According to SCAN, Ge8Se5S3 (Cm) (remark: doubtful: it includes the strain energy of another functional's geometry) has an energy of mixing from GeS and GeSe in the P3m1 structure of 4.641 meV/atom.